Computed values

Compound & Space group & System & Functional & Surface energy [J/m2] \\
\hline
tetragonal Ta$_5$Cu$_4$Ge$_4$ & I4/m & (101) face, thickness t = 3.4 Å & PBEsol & 2.4 \\
hexagonal ScMnGe & P$\bar{6}$2m & (10$\bar{1}$0) face, thickness t = 16.9 Å & PBEsol & 2.1 \\